Computed values

[RPBE//rev-vdW-DF2] surface reaction MoOCl3_ads → MoCl3_ads + O_ads on Mo(110) with 8.0 × 10¹⁴ cm⁻² of preadsorbed Cl, 1.12 nm² cell (remark: the layer rearranges into a higher form than its reference, and a lower one may exist): energy of the activated complex relative to the reactant in the gas phase = 2.57 eV, transition-state energy relative to that on the clean surface, both referenced to the gas phase = 5.29 eV
[optB88-vdW//rev-vdW-DF2] (CH3)3CNH2(ads) → CH3C(CH2)(CH3)NH2(ads) + H(ads) on Rh(111) at a PF3 precoverage of 3.0 nm⁻², 1.01 nm² cell (remark: the same calculation in rev-vdW-DF2 missed its lab check on clean surfaces' barriers; any barrier to entering the layer is left out): energy of the activated complex relative to the reactant in the gas phase = -0.86 eV
[r²SCAN+rVV10//rev-vdW-DF2] formation of N(CH3)2* and NH2* from (CH3)2NNH2* on ruthenium (0001) precovered with CH2CHCHCH2 at an areal density of 2.0 × 10¹⁴ cm⁻², 1.02 nm² cell (remark: the same calculation in rev-vdW-DF2 missed its lab check on clean surfaces' barriers; any barrier to entering the layer is left out): energy of the activated complex relative to the reactant in the gas phase = -0.98 eV
[r²SCAN+rVV10//rev-vdW-DF2] MoO2Br2(a) → MoO2Br(a) + Br(a) on Si-terminated Mo3Si(110) predosed to a coverage of 5.9 I atoms/nm², 1.35 nm² cell (remark: the same calculation in rev-vdW-DF2 missed its lab check on clean surfaces' barriers; the barrier may be far too high, as the path may not begin at the reactant's lowest pose; the layer rearranges into a higher form than its reference, and a lower one may exist; only an estimate, as no saddle converged): energy of the activated complex relative to the reactant in the gas phase = -0.41 eV, transition-state energy relative to that on the clean surface, both referenced to the gas phase = 2.64 eV
[optB88-vdW//rev-vdW-DF2] surface reaction (CH3)2NNH2(ads) → CH3N(CH2)NH2(ads) + H(ads) on Ir(111) precovered with 1.9 ethylcyclopentadienyl groups per nm², 1.61 nm² cell (remark: the same calculation in rev-vdW-DF2 missed its lab check on clean surfaces' barriers; any barrier to entering the layer is left out): energy of the activated complex relative to the reactant in the gas phase = -0.50 eV
[optB88-vdW//rev-vdW-DF2] reaction SiH3N(CH3)2* → N(CH3)2* + SiH3* on Ni-terminated δ-Ni2Si(100) (axes b < a < c) precovered with 22.9 Ni per nm², 1.05 nm² cell (remark: the same calculation in rev-vdW-DF2 missed its lab check on clean surfaces' barriers): energy of the activated complex relative to the reactant in the gas phase = -0.73 eV, transition-state energy relative to that on the clean surface, both referenced to the gas phase = 0.54 eV
[RPBE//rev-vdW-DF2] CoH(PF3)4* dissociation to CoH(PF3)3* + PF3* on Si-precovered CoSi(100) (Co/Si termination, 14.1 Si adatoms nm⁻²), 1.56 nm² cell: energy of the activated complex relative to the reactant in the gas phase = 2.15 eV